V$_2$Pt$_2$S$_6$TeSe (P1) by rVV10 -> net magnetic moment 0.16 μB per atom
strontium yttrium ruthenate (C2/m) by HSE06 -> net magnetic moment 0.30 μB per atom
LaRuMnSi2 (F222) by HSE06 -> net magnetic moment 0.69 μB per atom
Hf-V compound Hf$_4$V$_5$ (I4/mmm) by r²SCAN -> net magnetic moment 1.00 μB per atom